{"compound": "rhombohedral Li2MgMn3O8", "space_group": "R-3m, rhombohedral", "system": "neutral lithium on the manganese site (LiMn), supercell size: 28 atoms", "method": "PBEsol", "calculated gap between filled and empty levels [eV]": 0.000}
{"compound": "orthorhombic Cs2PbO3", "space_group": "Cmcm, orthorhombic", "system": "nitrogen substituting for oxygen (NO) (3-fold site), with 16.7% nitrogen", "method": "HSE06", "calculated gap between filled and empty levels [eV]": 1.993, "net spin moment of the cell [μB]": 1, "largest spin moment on one atom [μB]": 0.616}